hydroxylated monoclinic HfO2(-111), with 2.3 terminal OH and 2.3 bridging OH per nm², Br atom (bonded to Si, and to 2 Hf of the surface) of intact adsorbed SiBr4, coverage 0.76 per nm² | r²SCAN on r²SCAN+rVV10 geometries (remark: partly dissociated, with a bond stretched by over 18%; at best metastable, as a reacted form is lower) | Bader charge on Br in the ground state -0.64 e | Q_Bader of Br (final state, incl. core-hole charge) 0.02 e | number of electrons gained by the adsorbate on core-hole formation from Bader analysis, which overestimates the charge transfer 0.22
bixbyite Y2O3 exposing an adsorbate-free (111) plane, Br atom (bonded to 3 Y of the surface) of reacted HBr (split into Br (on Y) and H (on O)), coverage 0.52 per nm² | r²SCAN on r²SCAN+rVV10 geometries (remark: other products may be lower) | Bader charge on Br in the ground state -0.80 e | Q_Bader of Br (final state, incl. core-hole charge) 0.01 e | number of electrons gained by the adsorbate on core-hole formation from Bader analysis, which overestimates the charge transfer 0.19